formula & symmetry & case & theory & remark & result \\
\hline
Au$_4$InBi & P-6m2 & - & WC & doubtful: it includes the strain energy of another functional's geometry & formation enthalpy 0.04 eV/atom \\
LaY$_5$O$_9$ & Cm & -0.8% isotropic strain within the (001) plane & GGA-PBE & - & effective mass of electrons 1.12 mₑ \\
Li2TaNbO6 & R3 & +2.4% biaxial strain in the (0001) plane & PET-OMAD-S (machine-learned potential) & - & volume per atom 10.9 Å^3/atom \\
AgCuSc$_2$S$_4$ & I-4 & - & GGA-PBEsol & - & volume per atom 21.6 Å^3/atom \\